Calculated properties

crystal & case & theory & remark & XPS chemical shift ΔE_b of the In 3d level relative to its mean in the defect-free film [eV] \\
\hline
amorphous InGaZnO4 of low density (5.53 g/cm³) & In atom (with a share of the trapped electrons; neighbours O at 2.09, 2.23, 2.38 and 2.40 Å; nearest metal Zn at 2.65 Å; 1.89 Å from the defect) at an O vacancy (charge 0; the missing O was bonded to 1 In, 1 Ga and 2 Zn; nearest metals In at 1.9 Å, Zn at 2.0 Å, Zn at 2.2 Å, Ga at 2.3 Å and Zn at 3.6 Å) & r²SCAN ΔSCF & not checked against measurements; a learned potential made the glass & -0.58 \\